Calculated properties

crystal & case & theory & remark & result \\
\hline
Mo(110)-(2×1)-O (θ = 1/2, 3-fold hollow sites) & F atom (bonded to 3 Mo of the surface) of reacted HF (split into F (on Mo) and H (on Mo)), surface coverage 0.89 nm⁻² & PBEsol ΔSCF on r2SCAN+rVV10 geometries & its lab check passed, but had no case like this; other products may be lower & E$_{B}$(F 1s) (E$_{F}$ = 0, calibrated to one experimental line) 684.82 eV \\
InGaZnO4 (R3m) with Ce on 25% of the Ga sites (3.1×10²¹ cm⁻³) & crystal with Ga and Zn in separate layers, periodic array of neutral dopants, at the undoped r2SCAN lattice, no spin-orbit coupling & LAK on r2SCAN geometries & not checked against measurements; dopant states pin the Fermi level, so the carrier count is an estimate & mean energy of the third-lowest majority-spin Ce f level in the conduction band (above the valence band edge) 5.58 eV; bottom of the third-lowest majority-spin Ce f level in the conduction band (above the valence band edge) 5.52 eV; top of the third-lowest majority-spin Ce f level in the conduction band (above the valence band edge) 5.66 eV; filling of the third-lowest majority-spin Ce f level in the conduction band 0.0 %; share on Ce of the third-lowest majority-spin Ce f level in the conduction band 94 % \\